Computed values

r²SCAN run on CuTlTe2 (I-42d), -1.5% biaxial strain in the (001) plane finished: near-Fermi-level density of states (DOS, window half-width ≈ 0.2 eV) = 0.071 states/eV per atom, E(ε) − E(0) = 2.363 meV/atom, average in-plane normal stress (+ tensile, − compressive) = -0.821 GPa
MS1 run on Fr2KYBr6 (Fm-3m) (remark: doubtful) finished: directionally averaged hole effective mass (harmonic mean) = 2.074 m₀
r2SCAN+rVV10 run on Ca2IrNi (R3m, rhombohedral), on the lattice of Sr2IrNi finished: near-Fermi-level density of states (DOS, window half-width ≈ 0.2 eV) = 1.034 states/eV per atom, average Fermi velocity = 2.321 10⁵ m/s
r²SCAN run on ordered FrTlI0.5Br1.5 (Pm, monoclinic) (remark: doubtful) finished: directionally averaged hole effective mass (harmonic mean) = 1.311 m₀
MACE-MPA-0 (machine-learned potential) run on BaNiRhP2 (I-4m2, tetragonal) (remark: without LO-TO splitting) finished: highest optical phonon frequency at Γ = 293 1/cm
SevenNet-l3i5 (machine-learned potential) run on Al7P6Sb (R3m, rhombohedral) finished: B0 = 74 GPa
HSE06 run on NbPt2 (Immm), +1.6% biaxial strain in the (001) plane, other dimensions held finished: calculated energy band gap = 0.00 eV
HSE06 run on LiBC4As4 (P-43m, cubic) finished: mean atomic volume = 31.0 Å^3/atom
PBEsol run on HfCuZn (Immm, orthorhombic) finished: longitudinal wave velocity of the polycrystalline aggregate = 4.195 km s⁻¹, transverse acoustic velocity vT in polycrystalline form = 2.140 km s⁻¹, ΘD (elastic) = 288.1 K
r²SCAN run on Sc2CuZn3 (R-3m) finished: formation energy per atom = -0.37 eV/atom
HSE06 run on HfW2SiC4 (P3m1, trigonal) finished: calculated energy band gap = 0.00 eV
r²SCAN run on LaAl2LuO6 (P3m1) finished: formation energy per atom = -3.11 eV/atom
PBEsol run on In2Al2As3Bi (R3m, rhombohedral) finished: calculated energy band gap = 0.00 eV
r2SCAN+SOC run on AuCuAg (P3m1, trigonal) finished: near-Fermi-level density of states (DOS, window half-width ≈ 0.2 eV) = 0.274 states/eV per atom
r2SCAN+D3(BJ) run on NbSe2Br2 (C2/m, monoclinic) finished: min. optical phonon freq. at Γ (imag. as negative) = 59.28 1/cm
PBEsol run on ordered RbAu3Se1.5S0.5 (Cm, monoclinic) finished: average nearest-neighbor distance at the 18-coordinate Rb site = 3.879 angstrom
PBEsol run on calcium nitride (P-3m1, trigonal), +1.2% biaxial strain in the (10-10) plane finished: min. optical phonon freq. at Γ (imag. as negative) = 113.4 1/cm
PBEsol run on CsKPt3Se4 (Fmm2) finished: longitudinal wave velocity of the polycrystalline aggregate = 1.947 km s⁻¹, transverse acoustic velocity vT in polycrystalline form = 0.975 km s⁻¹, ΘD (elastic) = 107.8 K
r²SCAN run on Mg5S4Te (I-4m2), +1.5% biaxial strain in the (001) plane finished: calculated Eg (direct) = 2.644 eV
LDA run on HfPtS4 (P-3m1, trigonal) finished: min. optical phonon freq. at Γ (imag. as negative) = 32.52 1/cm
PET-OMat-S (machine-learned potential) run on Pt3Rh (Pm-3m, cubic), on the lattice of Mn3Rh finished: min. optical phonon freq. at Γ (imag. as negative) = 178.6 1/cm
PBEsol on HSE06 bands + SOC run on KGeAs (P6_3mc, hexagonal) finished: spherically averaged electron mobility μn (300 K) = 1770 cm²/(V s), ab-plane electron mobility μe at room temperature = 2106 cm²/(V s), electron mobility along the c axis at room temperature = 1099 cm²/(V s), μh (300 K, directional average) = 134.0 cm²/(V s), μh (⊥ c, 300 K) = 54.27 cm²/(V s), 300 K hole mobility along the crystallographic c axis = 293.5 cm²/(V s)
BLYP+SOC run on ScHfIrAg (F-43m, cubic), on the lattice of ScHfIrRh finished: near-Fermi-level density of states (DOS, window half-width ≈ 0.2 eV) = 0.772 states/eV per atom, average Fermi velocity = 3.463 10⁵ m/s
PBEsol run on La4Zr4BiPb3 (I4mm, tetragonal) finished: near-Fermi-level density of states (DOS, window half-width ≈ 0.4 eV) = 1.196 states/eV per atom, arithmetic mean of the Voigt and Reuss shear moduli = 18.65 GPa, polycrystalline Young's modulus (Hill) = 51.07 GPa, ω_max(Γ) of the simulation cell = 186.2 1/cm, formation energy referenced to the P4/nmm phases of LaZrBi and LaZrPb = -1.647 meV/atom, Hill-averaged Poisson ratio = 0.369